First-principles data

Compound & Symmetry & experimental value & Theory & Result \\
\hline
AlF$_7$Na$_2$Zn & Imma & - & r2SCAN meta-GGA & density 3.45 g/cm³; energy above competing phases 9 meV/atom; cohesive energy 4.44 eV/atom \\
Au$_2$InRh & P4/mmm & - & r2SCAN meta-GGA & density 14.92 g/cm³; energy above competing phases 17 meV/atom; cohesive energy 3.91 eV/atom; states at Fermi level 0.23 per eV per atom \\
Mo2AlGe3 & P1 & - & r2SCAN meta-GGA & density 8.09 g/cm³; energy above competing phases 16 meV/atom; cohesive energy 4.60 eV/atom; states at Fermi level 0.31 per eV per atom \\
CaO$_6$Ru$_2$Sr & Pmc2$_1$ & - & r2SCAN meta-GGA & density 6.01 g/cm³; energy above competing phases 11 meV/atom; cohesive energy 5.40 eV/atom; states at Fermi level 0.29 per eV per atom \\
Sc2TlC & P63/mmc & - & r2SCAN meta-GGA & density 6.82 g/cm³; energy above competing phases -3 meV/atom; cohesive energy 5.08 eV/atom; states at Fermi level 0.24 per eV per atom \\
lead cobalt tungstate & C2/m & - & r2SCAN+U & density 9.78 g/cm³; energy above competing phases 19 meV/atom \\
spinel CdDy$_2$S$_4$ & - & density 5.28 g/cm³ (spinel, X-ray density) & r2SCAN meta-GGA & density 5.30 g/cm³; energy above competing phases -1 meV/atom \\
Nb14S5 & Pnma & - & r2SCAN+rVV10 & density 7.82 g/cm³; energy above competing phases -11 meV/atom; cohesive energy 6.48 eV/atom; states at Fermi level 0.50 per eV per atom \\
ZnTi6N4 & Cmcm & - & r2SCAN meta-GGA & density 5.49 g/cm³; energy above competing phases 25 meV/atom; cohesive energy 5.96 eV/atom; states at Fermi level 0.46 per eV per atom \\
LaMg3 & Fm-3m & - & r2SCAN meta-GGA & density 3.35 g/cm³; energy above competing phases -23 meV/atom; cohesive energy 2.42 eV/atom; states at Fermi level 0.47 per eV per atom \\
BeCu$_2$SnTe$_4$ & Pc & - & r2SCAN+rVV10 & density 5.97 g/cm³; energy above competing phases 23 meV/atom; cohesive energy 3.42 eV/atom \\
MgCu24Al7 & Imm2 & - & r2SCAN meta-GGA & density 7.43 g/cm³; energy above competing phases 6 meV/atom; cohesive energy 3.94 eV/atom; states at Fermi level 0.30 per eV per atom \\